Nb2N [P-31m], Li on Nb's site, rich limits set by the pure elements or spontaneous vacancies, ignoring other compounds | optB86b-vdW on r2SCAN geometries (remark: not checked against measurements) | solution energy (Nb-rich, Li from bulk Li) 1.26 eV | solution energy (N-rich, Li from bulk Li) -0.32 eV
cubic trimolybdenum silicide (Mo3Si) [Pm-3n], C at a vacancy trap on the Si sublattice, C coordinated by 6 Mo, vacancy formation energy included, C from CH4 releasing H2, removed Si referenced to elemental Si | RPBE on rescaled r2SCAN geometries (remark: not checked against measurements) | solution energy (without zero-point energy) 5.87 eV | solution energy (with zero-point energy from r2SCAN) 5.27 eV